O vacancy with added H near the Al2O3/As-terminated GaAs(001) interface, interface 1 (upper GaAs(001), As-terminated, against Al2O3) + 1.8 Å into a-Al2O3 by r2SCAN (remark: one site in one model; a metastable level in HSE06; the glass itself may hold the carrier; its depth differs with its charge; the same calculation in HSE06 missed its lab check) -> defect transition level (+1/0) above E_V of GaAs 0.71 eV